Simulation summary

Zr3Pt2AuAl3 [P31m], Fe substituting for Pt, 1 in 6 by MACE-MPA-0 (machine-learned potential) → substitutional energy 1.93 eV
gamma′-TaCo3, Na substituting for Co, 1 in 24 by r2SCAN (remark: doubtful: it includes the strain energy of another functional's geometry) → substitutional energy 3.12 eV
YPtCuGa2 [P4/nmm], Sc substituting for Y, 1 in 6 by r2SCAN → substitutional energy 0.78 eV
Cu2ZnSnSe4 [I-42m], Au substituting for Cu, 1 in 8 by HSE06 (remark: doubtful: it includes the strain energy of another functional's geometry) → substitutional energy 0.93 eV
Ta3W3Mo [Cm], Re substituting for W (site 1 of 3), 1 in 12 by r2SCAN → substitutional energy -0.45 eV
Te<sub>4</sub>O<sub>9</sub> [No. 148], Al incorporated on the Te sublattice (Al<sub>Te</sub>) (6-fold site), 1 in 8 by HSE06 (remark: doubtful: it includes the strain energy of another functional's geometry) → substitutional energy -1.11 eV
NbB<sub>2</sub> [No. 164], vanadium incorporated on the Nb sublattice, 1 in 18 by PBEsol → substitutional energy 0.26 eV
Mn<sub>3</sub>Al<sub>10</sub> [No. 194], Co incorporated on the Mn sublattice (Co<sub>Mn</sub>), 1 in 6 by r2SCAN → substitutional energy -0.39 eV